A surface Hf atom (bonded to 6 O, and to O of the adsorbate; 0.9 Å below the adsorbate-free surface's top heavy atom; one of 3 alike) beside intact adsorbed Mo(CO)6 on bare monoclinic HfO2(-111) (coverage 0.76 per nm²) was studied in r2SCAN on r2SCAN+rVV10 geometries, where its Bader atomic charge q(Hf) in the electronic ground state equals 2.67 e, its QTAIM charge of Hf in the presence of the core hole, including the hole's charge equals 2.78 e and its difference between the highest and lowest initial-state Hf 4f7/2 shifts of like atoms equals 0.34 eV.